Calculated properties

crystal; system; functional; remark; log10 of the uptake rate on hydroxylated Si over that on HfO2 (250 °C); log10 of the uptake rate on hydroxylated Si over that on HfO2 (400 °C)
Si(100)-(2×1), with one OH and one H on each dimer, and every OH on the same side of the row versus amorphous HfO2 with 6.7 OH per nm²; "initial uptake of MoO2Cl2 after the inhibitor butanethiol (100 Pa; a layer with a one-molecule gap in each cell wherever it stays), precursor at 10 Pa"; transition-state theory on HSE06-D3(BJ)//r2SCAN+rVV10 (no better than guessing on published processes); "r2SCAN+rVV10 missed its lab check on sticking probabilities; first steps on ideal surfaces, not a film's selectivity; one patch of a glass that a learned potential made; this approach missed its lab check on selectivity"; -2.2; -2.7